r2SCAN+rVV10 run on K4Hf5O12 (P-3m1), (10-11) surface finished: ionization energy = 4.91 eV
r2SCAN+rVV10 run on orthorhombic TaWMo (Fmm2) finished: surface energy of the lowest termination of the easiest face = 3.37 J/m², work function of the lowest termination of the easiest face = 4.82 eV